DFT results

[DFT (PBEsol)] Cu3Te2Se (P-6m2): density = 6.394 g/cm³, mean distance to the nearest neighbour = 2.464 Å, lattice constant a = 4.178 Å, lattice constant c = 18.03 Å, mean distance from the Te site to its first shell of neighbours = 2.507 Å
[DFT (PBE)] GdNi2Ge2 (I4/mmm): density = 8.440 g/cm³, mean distance to the nearest neighbour = 2.526 Å, lattice constant a = 4.098 Å, lattice constant c = 9.839 Å, mean distance from the Gd site to its 16 nearest neighbours = 3.184 Å; vs experiment: a = 4.063, c = 9.783 Å (CeAl2Ga2 type)
[DFT (PBEsol)] Sr5V5Si6 (Cm): density = 3.831 g/cm³, mean distance to the nearest neighbour = 2.504 Å, lattice constant a = 11.16 Å, lattice constant b = 11.65 Å, lattice constant c = 7.773 Å, β of the conventional cell = 132.4 °
[DFT (PBE)] cubic BaSnO3 (Pm-3m): density = 6.889 g/cm³, mean distance to the nearest neighbour = 2.266 Å, lattice constant a = 4.185 Å, mean distance from the Sn site to its 6 nearest neighbours = 2.092 Å; vs experiment: density = 7.238 g/cm³, a = 4.101 Å (cubic perovskite, powder, X-ray diffraction)
[DFT (PBE)] CsCl-type CsI (Pm-3m), -3.6% biaxial strain in the (110) plane: density = 4.436 g/cm³, mean distance to the nearest neighbour = 3.899 Å, shortest distance from I to its first shell of neighbours = 3.899 Å, longest distance from I to its first shell of neighbours = 4.072 Å, strain normal to the (110) plane = 2.763 %; vs experiment: unstrained CsI (CsCl type, Pm-3m): density = 4.51 g/cm³
[PBE+D3(BJ)] VMoSe4 (P-6m2): density = 6.575 g/cm³, mean distance to the nearest neighbour = 2.503 Å, lattice constant a = 3.285 Å, lattice constant c = 12.51 Å, mean distance from the V site to its 6 nearest neighbours = 2.478 Å
[PBE+D3(BJ)] S (P3121): density = 2.234 g/cm³, mean distance to the nearest neighbour = 2.077 Å, lattice constant c = 4.411 Å, mean distance from the S site to its 2 nearest neighbours = 2.077 Å; vs experiment: S (octahedral (orthorhombic), Fddd): density = 2.07 g/cm³ (273 K)
[DFT (PBEsol)] Fe2GeN4 (Fd-3m): density = 6.245 g/cm³, mean distance to the nearest neighbour = 1.877 Å, lattice constant a = 7.996 Å, mean distance from the N site to its first shell of neighbours = 1.856 Å
[r2SCAN meta-GGA] galena (PbS) (Fm-3m), +1.6% uniaxial strain along [001]: density = 7.387 g/cm³, mean distance to the nearest neighbour = 2.978 Å, shortest distance from Pb to its first shell of neighbours = 2.978 Å, longest distance from Pb to its first shell of neighbours = 3.031 Å, mean transverse strain = -0.176 %; vs experiment: unstrained PbS (galena, Fm-3m): density = 7.4 g/cm³
[r2SCAN meta-GGA] B2 LuAu (Pm-3m), +1% biaxial strain in the (001) plane: density = 14.26 g/cm³, mean distance to the nearest neighbour = 3.042 Å, shortest distance from Lu to its first shell of neighbours = 3.042 Å, longest distance from Lu to its first shell of neighbours = 3.042 Å
[PBE+D3(BJ)] AlB2P3 (Amm2): density = 2.214 g/cm³, mean distance to the nearest neighbour = 1.966 Å, lattice constant a = 6.798 Å, lattice constant b = 3.411 Å, lattice constant c = 18.31 Å, mean distance from the P site to its first shell of neighbours = 1.985 Å
[rev-vdW-DF2] In2NP (P-6m2): density = 5.302 g/cm³, mean distance to the nearest neighbour = 2.333 Å, lattice constant a = 4.041 Å, lattice constant c = 6.083 Å, mean distance from the In site to its 3 nearest neighbours = 2.333 Å
[DFT (PBE)] kappa-Co3AlC (Pm-3m): density = 6.982 g/cm³, mean distance to the nearest neighbour = 2.012 Å, lattice constant a = 3.716 Å, mean distance from the Al site to its 12 nearest neighbours = 2.628 Å
[DFT (PBEsol)] Ge3Sn (P-6m2): density = 5.435 g/cm³, mean distance to the nearest neighbour = 2.499 Å, lattice constant a = 4.169 Å, lattice constant c = 13.66 Å, mean distance from the Sn site to its 4 nearest neighbours = 2.649 Å
[DFT (PBE)] Cs2Ni2Cl3I3 (Cm), spins alternating (001) planes: density = 4.157 g/cm³, mean distance to the nearest neighbour = 2.775 Å
[rVV10] GeO (P4/nmm): density = 4.896 g/cm³, mean distance to the nearest neighbour = 2.105 Å, lattice constant a = 3.654 Å, lattice constant c = 4.503 Å, mean distance from the Ge site to its 4 nearest neighbours = 2.105 Å
[DFT (PBEsol)] KRbPt2O3 (R-3m): density = 4.377 g/cm³, mean distance to the nearest neighbour = 2.294 Å, lattice constant a = 6.635 Å, lattice constant c = 16.80 Å, mean distance from the Pt site to its 3 nearest neighbours = 1.934 Å
[DFT (PBE)] TiLaO3 (R-3): density = 5.587 g/cm³, mean distance to the nearest neighbour = 2.125 Å, lattice constant a = 5.619 Å, lattice constant c = 15.31 Å, mean distance from the La site to its 6 nearest neighbours = 2.463 Å
[DFT-LDA] Fe7Pt (Im-3m): density = 10.71 g/cm³, mean distance to the nearest neighbour = 2.453 Å, lattice constant a = 5.664 Å, mean distance from the Pt site to its 8 nearest neighbours = 2.453 Å
[DFT (PBEsol)] Mg4TiSiO8 (F-43m): density = 3.580 g/cm³, mean distance to the nearest neighbour = 1.835 Å, lattice constant a = 8.236 Å, mean distance from the Ti site to its 4 nearest neighbours = 1.823 Å
[DFT (PBEsol)] AgAlS2 (R3m): density = 4.594 g/cm³, mean distance to the nearest neighbour = 2.395 Å, lattice constant a = 3.501 Å, lattice constant c = 20.33 Å, shortest distance from Ag to another atom = 2.377 Å; vs experiment: AgAlS2 (chalcopyrite, I-42d): density = 3.94 g/cm³
[DFT (PBE)] Zn4C3 (R-3m): density = 5.587 g/cm³, mean distance to the nearest neighbour = 2.048 Å, lattice constant a = 3.459 Å, lattice constant c = 25.60 Å, mean distance from the Zn site to its first shell of neighbours = 2.100 Å
[DFT (PBEsol)] Mo4GaAlC2 (P-6m2): density = 8.045 g/cm³, mean distance to the nearest neighbour = 2.265 Å, lattice constant a = 3.007 Å, lattice constant c = 13.30 Å, mean distance from the Mo site to its 3 nearest neighbours = 2.102 Å
[DFT (PBE)] YInGa2O6 (R3): density = 6.069 g/cm³, mean distance to the nearest neighbour = 2.061 Å, lattice constant a = 5.406 Å, lattice constant c = 14.24 Å, mean distance from the Y site to its 6 nearest neighbours = 2.285 Å